{"compound": "amorphous SiO2 with 4.1 OH per nm²", "system": "reaction OH* + MeSO3H → O3SMe* + H2O (surface group's replacement), 1.45 nm² cell", "method": "transition-state theory on r2SCAN+rVV10", "remark": "not checked against measurements; one patch of a glass that a learned potential made", "log10 of the rate of crossing the barrier in s⁻¹ (from the gas at 1 Torr, per free site, 200 °C)": 1.5, "log10 of the rate of crossing the barrier in s⁻¹ (from the gas at 1 Torr, per free site, 300 °C)": 1.0, "log10 of the rate of crossing the barrier in s⁻¹ (from the gas at 1 Torr, per free site, 400 °C)": 0.7, "log10 of the rate constant of crossing the barrier in s⁻¹ (from the adsorbed state, 100 °C)": 0.1, "log10 of the rate constant of crossing the barrier in s⁻¹ (from the adsorbed state, 200 °C)": 2.4, "log10 of the rate constant of crossing the barrier in s⁻¹ (from the adsorbed state, 300 °C)": 3.9}
{"compound": "F_i in a-In-Ga-O (In:Ga = 3:1)", "system": "at a site where it rests at charge -1 as a fluoride ion, with F bonded to Ga at 1.95 Å, In at 2.33 Å, Fermi level at the conduction band minimum, against ½F2", "method": "DFT (r2SCAN)", "remark": "a learned potential made the glass; not checked against measurements; one site in one model", "formation energy (charge -1) [eV]": -2.60}
{"compound": "gaseous NClBr", "system": "name: bromochloronitrogen", "method": "PBE0-D3(BJ)//ωB97X-D3(BJ)", "remark": "not checked against measurements", "vertical ionization energy [eV]": 10.04, "adiabatic ionization energy [eV]": 9.85, "vertical electron affinity [eV]": 1.60, "adiabatic electron affinity (the anion is in loosely held pieces) [eV]": 2.22, "anion vertical detachment energy (the anion is in loosely held pieces) [eV]": 3.70}
{"compound": "a free-standing (100) film of 6 cation layers cut from monoclinic (P21/c) Hf0.5Zr0.5O2", "system": "Hf and Zr in alternate planes, with 2 NH3 taken up on each face per 27 Å² cell", "method": "HSE06 on r2SCAN+rVV10 geometries", "remark": "not checked against measurements; sensitive to the arrangement of H", "magnitude of the difference between its faces' vacuum levels [eV]": 0.01, "change in ionisation energy from the bare film (from the bulk band edge, mean of both faces) [eV]": -3.47}
{"compound": "gas-phase abstraction Si(CH3)3(N(CH3)2) + CH3 → Si(CH2)(CH3)2(N(CH3)2) + CH4", "method": "transition-state theory with Eckart tunneling on PW6B95-D3(BJ)//ωB97X-D3(BJ)", "log10 of the rate constant in cm³ molecule⁻¹ s⁻¹ (100 °C, high-pressure limit)": -17.9, "log10 of the rate constant in cm³ molecule⁻¹ s⁻¹ (200 °C, high-pressure limit)": -17.0, "log10 of the rate constant in cm³ molecule⁻¹ s⁻¹ (300 °C, high-pressure limit)": -16.4, "log10 of the rate constant in cm³ molecule⁻¹ s⁻¹ (400 °C, high-pressure limit)": -15.9}
{"compound": "the reaction AlH3I* + TiI3* → TiHI3* + AlH2I* on Al-terminated Al3Ti(110)", "method": "rev-vdW-DF2", "remark": "this method missed its lab check", "activation barrier from the separately adsorbed reactants [eV]": 0.24}
{"compound": "lone copper adatom at a close-packed step on Cu(100) whose edge has titanium in every second site", "method": "transition-state theory on RPBE with PBEsol's prefactor", "remark": "the same calculation in r2SCAN+rVV10 missed its lab check on barriers; the added element's arrangement is assumed", "rate per path of descending the step by a hop (25 °C) [s⁻¹]": 10000, "rate per path of descending the step by a hop (100 °C) [s⁻¹]": 550000, "rate per path of descending the step by a hop (250 °C) [s⁻¹]": 5.3e+07, "rate per path of descending the step by a hop (400 °C) [s⁻¹]": 6.7e+08}
{"compound": "the gas-phase dissociation InH3(NH3)⁻ (in loosely held pieces) → InH3⁻ + NH3", "method": "ωB97M-V//ωB97X-D3(BJ)", "remark": "not checked against measurements", "dissociation energy at 0 K [eV]": 0.21}
{"compound": "SiCl2I(ads) on Si-terminated TiSi2(111), C54 phase", "method": "optB88-vdW//rev-vdW-DF2", "remark": "the same calculation in rev-vdW-DF2 missed its lab check", "formation energy (against HCl(g), SiH4(g), HI(g) and H2(g)) [eV]": -3.40}
{"compound": "Ge(100)(2×1) with two F atoms per dimer (one on each Ge)", "system": "etch step F2(g) → F (on a further Ge and a further Ge) + F (on the site's neighbour Ge), with the surface's Ge-Ge parted (the first reaction of F2 near the Ge-Ge dimer bond of (*Ge)2(*GeF)GeF), 1.28 nm² cell", "method": "rev-vdW-DF2//r2SCAN+rVV10", "remark": "not checked against measurements", "adsorption energy before reaction (negative if bound) [eV]": -0.18, "reaction energy (from the separated reactants to the product) [eV]": -5.40}
{"compound": "a-Al2O3/a-In3GaZn2O8 interface with a nearby oxygen vacancy", "system": "1.7 Å into the amorphous In3GaZn2O8 from interface 2, total charge 0, reaction: the O vacancy + H2 → 2 H on its cations", "method": "HISS", "remark": "one path at one site in one model; an end point may not be fully relaxed; not checked against measurements", "forward barrier [eV]": 1.03, "reverse barrier [eV]": 1.27, "reaction energy (final less initial state) [eV]": -0.24}
{"compound": "GaF3(01-12) at its fivefold site", "system": "reaction Ga* + 3 F* → Ga vacancy + GaF3(g) at a top Ga atom (originally bonded to 5 F), 2.01 nm² cell", "method": "RPBE//r2SCAN+rVV10", "remark": "not checked against measurements", "desorption energy of the etch product [eV]": 2.28}
{"compound": "polar Pca2₁ phase of Hf0.5Zr0.5O2 with 12.5 cat.% Al and 12.5 cat.% Ta", "system": "stress-free, one quasi-random Hf12Zr12Al4Ta4O64 cell, uniform polarization reversal through the tetragonal structure", "method": "r2SCAN+rVV10", "remark": "not checked against measurements; the tetragonal structure is distorted; the reversed state isn't stable", "barrier to reach the tetragonal phase [meV per formula unit]": 28.8}
{"compound": "hydroxylated m-ZrO2(-111) surface (4.5 bridging OH/nm²)", "system": "tetrakis(dimethylamido)molybdenum adsorbed, 1.33 nm² cell", "method": "HSE06-D3(BJ)//r2SCAN+rVV10", "remark": "not checked against measurements; includes a rearrangement of the surface", "molecular adsorption energy (negative if bound) [eV]": -1.82}
{"compound": "amorphous In-Ga-Zn oxide (In:Ga:Zn = 3:1:1)", "system": "O atom (neighbours Ga at 1.86 Å (which has 4 O), Zn at 1.96 Å (3 O), Zn at 2.08 Å (4 O), In at 2.16 Å (5 O); 2.44 Å from the defect) at an O vacancy holding two H (charge 0; as two H on metals; the missing O was bonded to 2 In and 2 Zn; nearest metals Zn at 1.9 Å, In at 2.2 Å, Zn at 2.5 Å, In at 2.5 Å and Zn at 3.0 Å)", "method": "HSE06 ΔSCF on r2SCAN geometries", "remark": "not checked against measurements; a learned potential made the glass", "core-level O 1s binding-energy shift (relative to its element's mean in the defect-free film) [eV]": 0.85}
{"compound": "Al–ligand bond cleavage on Al-terminated γ-TiAl(110) (Al(N(CH3)2)2Br* → Al(N(CH3)2)Br* + N(CH3)2*)", "method": "harmonic transition-state theory on rev-vdW-DF2", "remark": "this method missed its lab check on barriers", "log10 of the forward rate constant in s⁻¹ (200 °C)": 5.0, "log10 of the forward rate constant in s⁻¹ (300 °C)": 6.5, "log10 of the forward rate constant in s⁻¹ (400 °C)": 7.5, "log10 of the backward rate constant in s⁻¹ (300 °C, per site at unit coverages)": 6.3, "log10 of the reaction probability per collision from the gas (300 °C)": 0.0}
{"compound": "bare Ru(0001) slab", "system": "(2,4-dimethylpentadienyl)(ethylcyclopentadienyl)ruthenium adsorbed on a full inhibitor layer of acetylacetone (enol) (bound by Hacac → C5H7O2* + ½ H2; 2.5 per nm²), less one molecule per cell,, 1.57 nm² cell, gas at 10 Pa", "method": "transition-state theory on r2SCAN+rVV10", "remark": "not checked against measurements; with estimated vibrations", "log10 of the equilibrium fractional coverage by the intact molecule, ignoring reactions (250 °C)": -5.4}
{"compound": "the aqueous oxidation of the Si-Si bond of Si(SiH3)(PH2)(OH)-SiH3 (a cluster model of silicon with phosphorus) by peracetic acid", "system": "3 further explicit waters, etchant at 1 mol/L, multistep oxidation", "method": "PBE0-D3(BJ)/SMD//B3LYP-D4", "remark": "this method missed its lab check", "Gibbs energy barrier at 25 °C (largest rise from the reactants or any minimum reached first) [kJ/mol]": 78.0, "log10 of the Eyring rate per bond in s⁻¹ (25 °C, 1 mol/L of etchant)": -0.9}
{"compound": "monoclinic Ga2O3", "system": "Pt_Ga, octahedral Ga site, charge +1, no free-carrier scattering, 1e20 defects/cm³", "method": "PBEsol (partly with r2SCAN force constants) + T-matrix and Boltzmann transport", "remark": "the same calculation in r2SCAN missed its lab check on dopants that give free carriers", "mean phonon-defect scattering rate from the mass change alone (1.5 THz) [ns⁻¹]": 2.7, "mean phonon-defect scattering rate from the mass change alone (2 THz) [ns⁻¹]": 17, "mean phonon-defect scattering rate from the mass change alone (3 THz) [ns⁻¹]": 82, "mean phonon-defect scattering rate from the mass change alone (4 THz) [ns⁻¹]": 48, "mean phonon-defect scattering rate from the mass change alone (6 THz) [ns⁻¹]": 23}
{"compound": "aqueous cleavage of the Si-N bond of Si(NH2)3-NHSiH3 (a cluster model of silicon nitride) by HO2⁻ (keeping its O-O bond)", "system": "3 further explicit waters, etchant at 1 mol/L, associative path", "method": "ωB97M-V/SMD//B3LYP-D4", "remark": "this method missed its lab check", "electronic energy of the reactant complex relative to the separated reactants [kJ/mol]": -43.0, "electronic energy of the first transition state relative to the separated reactants (Si-O forms) [kJ/mol]": -21.6, "electronic energy of the first intermediate relative to the separated reactants (adduct) [kJ/mol]": -41.5, "electronic energy of the second transition state relative to the separated reactants (H transfer) [kJ/mol]": -4.7, "electronic energy of the second intermediate relative to the separated reactants (adduct) [kJ/mol]": -15.1, "electronic energy of the third transition state relative to the separated reactants (Si-N breaks and H transfer) [kJ/mol]": -10.2}
{"compound": "aqueous conversion of [Cu(NH3)4(H2O)2]²⁺ (octahedral, doublet) to [Cu(NH3)4(H2O)]²⁺ (square pyramidal, doublet)", "system": "balanced by liquid water", "method": "LC-ωPBE-D3(BJ)/SMD//B3LYP-D4 with no outer waters", "remark": "not checked against measurements", "standard Gibbs energy change at 25 °C [kJ/mol]": -9.7}
{"compound": "amorphous Ga-Zn oxide (Ga:Zn = 5:1)", "system": "O atom (bonded to 3 Ga; 2.79 Å from the defect) at an O vacancy holding one H (charge +1; as H on metal; the missing O was bonded to 3 Ga; nearest metals Ga at 1.7 Å, Ga at 1.8 Å, Ga at 2.2 Å, Ga at 3.5 Å and Ga at 3.5 Å)", "method": "DFT (r2SCAN)", "remark": "not checked against measurements; a learned potential made the glass; without the cell's charged background, about 0.2 eV higher per unit of positive charge; with the core hole its sign may differ", "initial-state O 1s binding-energy shift (relative to its element's mean in the defect-free film) [eV]": 0.57, "initial-state O 1s binding-energy shift (relative to the same atom without the defect) [eV]": 0.55}
{"compound": "hydrogenated amorphous silicon carbide (SiC:H) with 42% H (modelled as Si40C44H60)", "system": "reaction Si-H + H2 → Si-H + H2 of one molecule with one Si-H bond, at one 1.5 Å bond picked for a low product, with the attacked Si bonded to 1 H and 3 C, and the leaving H to 1 Si", "method": "r2SCAN on r2SCAN+rVV10 geometries", "remark": "the same calculation in r2SCAN+rVV10 missed its lab check on reaction energies; the glass is a bond-switching model; an exchange, so it measures only a rearrangement of the glass", "reaction energy (from the free gas and the empty glass, with the by-product removed to the gas, negative if favourable) [eV]": 0.00}
{"compound": "the gas-phase dissociation YBr3 → YBr2 + Br", "method": "CCSD(T)//ωB97X-D3(BJ)", "remark": "not checked against measurements", "bond dissociation energy at 0 K [eV]": 4.65}
{"compound": "dissociation of rearranged NbF5(CO)⁺ into NbF4(CO) and F⁺ in the gas phase", "method": "ωB97M-V//ωB97X-D3(BJ)", "remark": "not checked against measurements", "dissociation energy at 0 K [eV]": 10.77}
{"compound": "bixbyite In2O3", "system": "Cr_In, charge 0, spin 3/2, on the In site with 6 O at a mean 2.18 Å, about S6 symmetry, nucleus: Cr with 6 O at 2.05 Å, part of the defect and with the most spin", "method": "hybrid DFT (HSE06)", "remark": "transition-metal guests' couplings missed their lab check; the orbital term is left out, and may be large", "principal ⁵³Cr hyperfine value (smallest in size) [MHz]": 26.1, "principal ⁵³Cr hyperfine value (middle in size) [MHz]": 30.9, "principal ⁵³Cr hyperfine value (largest in size) [MHz]": 30.9, "core-polarization part of the isotropic ⁵³Cr hyperfine coupling [MHz]": 56.5}
{"compound": "V_Si near the Si4O5N2/Si(001) interface", "system": "8.9 Å into the Si from interface 2, at a site bonded to 4 Si", "method": "hybrid DFT (HSE06)", "remark": "one site in one model", "net spin moment (charge state -1) [μB]": 1, "shortest distance across the vacancy, Si-Si (charge state -1) [Å]": 2.75, "largest Hirshfeld spin of one atom, on Si (charge state -1) [μB]": 0.26}
{"compound": "amorphous Si3N4, surface groups: 4.3 NH2/nm² + 4.3 NH/nm²", "system": "reaction [C5H7O2]* + Hf(MeCp)2Me(OMe) → Me* + [C5H7O2]Hf(MeCp)2(OMe) (Hf(MeCp)2Me(OMe) = methoxo(methyl)bis(methylcyclopentadienyl)hafnium) at a full inhibitor layer of acetylacetone (enol) (bound by Hacac + NH2* → C5H7O2* + NH3; 3.4 per nm²), 1.16 nm² cell", "method": "ωB97M-V//r2SCAN+rVV10", "remark": "not checked against measurements; from a constrained structure, not a true saddle; its edge-sharing tetrahedra may be unusually reactive; one patch of a glass that a learned potential made; the slab has a lower form", "transition-state energy (relative to the separated reactants) [eV]": 5.05, "activation barrier (from the adsorbed state) [eV]": 5.97}
{"compound": "amorphous InGaZnO4 with a low mass density of 5.24 g cm⁻³", "system": "O atom (bonded to 2 In, 1 Ga and 1 Zn at 1.83 to 2.54 Å), defect-free, quenched sample 5", "method": "LAK on r2SCAN geometries", "remark": "such values missed their lab check; a learned potential made the glass; the sign means little, as η is near 1", "quadrupole coupling C_Q of ¹⁷O [MHz]": -1.98}
{"compound": "freestanding corundum-type Al2O3 (α phase, R-3c) nanosheet with (11-20) faces and a thickness of 6 cation layers", "system": "indexed on a 4.8 × 4.8 × 13.0 Å cell, with 2 × (O replaced by 2 F) on each face per 36 Å² cell", "method": "r2SCAN+rVV10", "remark": "not checked against measurements", "surface energy (mean of both faces, relative to the crystal and free HF and H2O at 0 K) [J/m²]": 0.08, "energy relative to the bulk α (corundum, R-3c) phase and free HF and H2O at 0 K [meV per cation]": 14.1, "energy change from the bare film (per O replaced by 2 F, taking up HF and giving off H2O, negative if favorable) [eV]": -2.726, "magnitude of the difference between its faces' vacuum levels [eV]": 0.00, "change in ionisation energy from the bare film (from the bulk band edge, mean of both faces) [eV]": 0.81}
{"compound": "gas-phase reaction Si(OMe)3(OEt) → SiH(OMe)3 + MeCHO", "method": "PBE0-D3(BJ)", "remark": "not checked against measurements", "reaction enthalpy at 298 K [kJ/mol]": 185.7, "reaction entropy at 298 K and 1 bar [J/(mol K)]": 184}
{"compound": "S substituting for Al at the Σ5 (310)[001] symmetric tilt grain boundary in L12 Al3Sc", "system": "1.89 solute atoms per nm²", "method": "LAK + Landauer transport", "remark": "the same calculation in r2SCAN missed its lab check on pure metals' clean boundaries; may not be converged", "specific resistance added to the clean boundary's [fΩ m²]": 0.5, "specific resistance [fΩ m²]": 2.31, "mean electron reflection probability [%]": 57.1, "Landauer conductance per area [×10¹⁵ S/m²]": 0.2476}